Ge1 O6 Rb2 Te1 (space group R3)
functional: HSE
calculated direct gap E_g^dir: 4.76 eV
calculated fundamental gap including spin–orbit effects: 4.58 eV

MgBe2S3 (space group Cc)
functional: HSE
calculated direct gap E_g^dir: 4.36 eV
density: 2.29 g/cm3
energy relative to competing phases: 64 meV per atom

Gd2 S5 U1 (space group Pnma)
functional: HSE
calculated direct gap E_g^dir: 1.61 eV

SrCa4O5 (space group C2/m)
functional: HSE
calculated direct gap E_g^dir: 5.47 eV

Co1 Dy3 O6 (space group Cmc2_1)
functional: HSE
remark: 4f levels left out
calculated direct gap E_g^dir: 3.28 eV

Ga1 N5 O14 (space group C2)
functional: HSE
calculated direct gap E_g^dir: 3.72 eV
calculated fundamental gap including spin–orbit effects: 3.71 eV

As2 Ba1 (space group Pc)
functional: HSE
calculated direct gap E_g^dir: 0.93 eV

Ba2Cu3VS6 (space group C2/c)
functional: HSEsol
calculated direct gap E_g^dir: 1.73 eV
density: 4.64 g/cm3
energy relative to competing phases: 24 meV per atom

Ga10Ge2O19 (space group P1)
functional: HSE
calculated direct gap E_g^dir: 3.81 eV

Li2Co3NbO8 (space group P63mc)
functional: HSE
calculated direct gap E_g^dir: 3.52 eV

Ga1 O7 Sn2 Tb1 (space group P2_1/c)
functional: HSE
remark: 4f levels left out
calculated direct gap E_g^dir: 3.76 eV

weberite-type Pr3NbO7
functional: HSE
remark: 4f levels left out
calculated direct gap E_g^dir: 4.32 eV
calculated fundamental gap including spin–orbit effects: 4.29 eV